First-principles data

* Ti2CN in P-3m1, No. 164, uniaxially strained by +2.25% along [0001], zero transverse strain: DFT (PBE) density of states within about 0.2 eV of the Fermi energy 0.408 states/eV per atom, average vF 3.787 10⁵ m/s, strain energy per atom 8.409 meV per atom, σ (uniaxial, tension positive) 12.08 GPa
* MoP in P6_3/mmc, No. 194, initialized in the NiAs-type phase: WC E_f -0.69 eV/atom
* Sn6Ni2Co in I4/mmm, No. 139: DFT (PBEsol) E_f -0.21 eV/atom
* Ni3Ir5Ge4 in Pmm2, No. 25: DFT (r2SCAN) (remark: doubtful: it includes the strain energy of another functional's geometry) E_f -0.06 eV/atom